Simulation summary

r2SCAN+rVV10 predicts that a surface Zn atom (bonded to 3 O, and to N of the adsorbate; 1.1 Å below the adsorbate-free surface's top heavy atom) beside the adsorbed product of the step O-Sn(iPr)(NMe2)2* + H2O → O-Sn(iPr)(NMe2)(OH)* + HNMe2 (earlier: Sn(iPr)(NMe2)3 binds at O-H and loses NMe2 as HNMe2) on hydroxylated wurtzite ZnO(0001) (5.6 bridging OH/nm²) (coverage 0.92 per nm²) (remark: the slab has an unscreened polarization field; the product may have lower forms) has a shortest bond length Zn-O of 1.98 Å, a longest bond length Zn-O of 2.04 Å and a bond length Zn-N (to the adsorbate) of 2.05 Å.